With hybrid DFT (HSE06), we obtain for trigonal lithium plutonium bromide Li2PuBr6 (P-31m) a calculated minimum vertical gap between the valence and conduction bands of 2.22 eV.